Computed values

1. triclinic HfN<sub>4</sub>Sr<sub>4</sub> [#2]: DFT (r2SCAN) bulk modulus 76 GPa